DFT results

Q: What does PBEsol give for Hf substituting for In in In2Ga5P7 [Imm2] (1 in 4)?
A: The substitutional energy is 0.2 eV.

Q: What does vdW-DF give for N-site S (SN) (site 4 of 4) in Mg<sub>2</sub>GeSiN<sub>4</sub> [P2<sub>1</sub>] (substitution level 1/16) (remark: doubtful: it includes the strain energy of another functional's geometry)?
A: The substitutional energy is 3.0 eV.

Q: What does rev-vdW-DF2 give for Cl substituting for Se (site 1 of 2) in Sn3S2Se4 [P-3m1] (1 in 16)?
A: The substitutional energy is -1.0 eV.

Q: What does PET-OMat-S (machine-learned potential) give for Pb substituting for Mo in TiMoAl6 [C2/m] (1 in 6)?
A: The substitutional energy is 4.0 eV.

Q: What does PBEsol give for P-site Ge (GeP) in InAlPSb [Pmm2] (substitution level 1/8)?
A: The substitutional energy is 1.0 eV.

Q: What does r²SCAN give for Sn-site Sb (SbSn) in AuSn<sub>4</sub> [C2/c] (substitution level 1/24)?
A: The substitutional energy is 0.2 eV.

Task: estimate the MACE-MPA-0 (machine-learned potential) result for In-site Sn (SnIn) (next to 1 As and 3 Sb) in In<sub>2</sub>AlGaSb<sub>3</sub>As [P1] (substitution level 1/8).
Answer: substitutional energy 0.5 eV

Task: estimate the AM05 result for Al-site Ni (NiAl) in RhAl<sub>2</sub> [Fm-3m] (substitution level 1/16) (remark: doubtful).
Answer: substitutional energy 1.4 eV

Task: estimate the r²SCAN result for I-site S (SI) in zinc-blende copper(I) iodide (substitution level 1/16).
Answer: substitutional energy -0.1 eV

Task: estimate the PBE+D3(BJ) result for Cl<sub>I</sub> in I2 In1 P2 V1 [P-6m2] (1 out of 8).
Answer: substitutional energy -0.5 eV

Task: estimate the SevenNet-0 (machine-learned potential) result for Fe-site Cr (Cr<sub>Fe</sub>) in V<sub>6</sub>FeNi [Pm-3] (substitution level 1/4).
Answer: substitutional energy 0.2 eV

Q: What does optB88-vdW give for W substituting for Sc in SrScB4C4 [P4/m] (1 in 4) (remark: doubtful: it includes the strain energy of another functional's geometry)?
A: The substitutional energy is 4.9 eV.